Calculated properties

| formula | symmetry | system | functional | remark | highest-frequency Γ mode without LO–TO splitting [1/cm] |
|---|---|---|---|---|---|
| WHfTiO6 | P1 | - | MACE-MPA-0 (machine-learned potential) | without LO-TO splitting | 836 |
| Cu2HgSiSe4 | I-42m | - | r2SCAN meta-GGA | without LO-TO splitting | 404 |
| AgCu2SbTe4 | I-42m | pressure: 6 GPa | DFT (PBEsol) | without LO-TO splitting | 227 |
| ZrGe2S2Se4 | C2 | - | rVV10 | without LO-TO splitting | 317 |